| crystal | space group | system | theory | result |
|---|---|---|---|---|
| B7N5Sb2 | I-4m2 | - | GFN1-xTB (tight binding) | mean atomic volume 9.4 Å³ per atom |
| Zn3PtMg3Ge2 | P-62m | - | DFT (PBEsol) | mean atomic volume 17.0 Å³ per atom |
| rhombohedral FeLaO3 | - | -3% strain applied along the [0001] axis | PBEsol+DMFT | largest persistent d-electron local moment in the paramagnet 4.627 μ_B; largest instantaneous d-electron local moment 4.660 μ_B |
| orthorhombic BeSiN2 | Pna21 | - | DFT (PBEsol) | static dielectric constant κ 8.7 |
| TaSi | Pnma | -0.5% strain applied along the [001] axis | OFR2 | density of states within about 0.2 eV of the Fermi energy 0.507 states/eV per atom; strain energy per atom 0.447 meV atom⁻¹; stress along the uniaxial loading direction (positive for tension) -1.782 GPa |
| AgLaMgGe2 | F222 | - | r2SCAN meta-GGA | mean atomic volume 21.5 Å³ per atom |
| KAsF4 | C2 | (001)-plane biaxial strain: -0.75% | HSE06 hybrid DFT | theoretical band gap 6.32 eV |
| Zn2Au2Ba3As4 | P-3m1 | - | DFT (PBEsol) | mean atomic volume 25.4 Å³ per atom |